Simulation summary

Crystal, Symmetry, Theory, Mean electron effective mass [m_e]
AgBiCoF6, P-31c, r2SCAN+U, 1.40
CuTe2Br, P21/c, r2SCAN+rVV10, 0.77
rubidium copper trichloride (RbCuCl3), Pbcn, r2SCAN+rVV10, 15.00
Y3Ga5SiO14, P3, r2SCAN, 0.41
CsGdO2, R-3m, r2SCAN, 0.50
CsZnGaF6, Imma, r2SCAN, 0.49
La2Se2S, Cmc21, r2SCAN+rVV10, 0.48
Ba3PuRe2N8, P-3m1, r2SCAN, 8.10
LiIn2CrF6, Fm-3m, r2SCAN+U, 1.30
Be4H7Cl, Pmn21, r2SCAN, 0.67
HfZr3O8, P-1, r2SCAN, 1.80
NiSn3F9, Cc, r2SCAN+U, 1.60